First-principles data

The (20-21) facet of SmCuCd [P-62m, no. 189] was studied in r2SCAN, where its surface energy γ equals 1.12 J m-2.
Within r2SCAN, the (001) facet of Fe4Co5 [I4/mmm, no. 139] is found to have a surface energy γ of 2.78 J m-2.
The (11-1) facet of Na3ZrNbSi3O12 [Cc, no. 9] was studied in r2SCAN+rVV10, where its surface energy γ equals 1.04 J m-2.
Within r2SCAN, the (10-14) facet of CaSnSe2 [R-3m, no. 166] is found to have a surface energy γ of 0.28 J m-2.
Within PBEsol, the (103) facet of Th5AsS4 [Immm, no. 71] is found to have a surface energy γ of 1.20 J m-2.
Within r2SCAN, the (103) facet of Sr2GaTaO6 [I4/m, no. 87] is found to have a surface energy γ of 1.39 J m-2.
The (010) facet of Sc4Bi3Te [Cmmm, no. 65] was studied in r2SCAN+rVV10, where its surface energy γ equals 0.65 J m-2.
Within r2SCAN, the (100) surface of LaNiGa [P21/c] (no spin) is found to have a surface energy γ of 0.97 J m-2.
The (310) facet of Pr2HoSi2 [P4/mbm, no. 127] was studied in r2SCAN, where its surface energy γ equals 1.19 J m-2.
The (30-1) facet of Be2Ge2As3P [C2, no. 5] was studied in r2SCAN, where its surface energy γ equals 1.00 J m-2.
Within r2SCAN+rVV10, the (0001) facet of 4Hb-TaSe2 [P63/mmc, no. 194] is found to have a surface energy γ of 0.21 J m-2.
Within r2SCAN, the (11-20) facet of Fe4RhAl2 [R-3m, no. 166] is found to have a surface energy γ of 2.14 J m-2.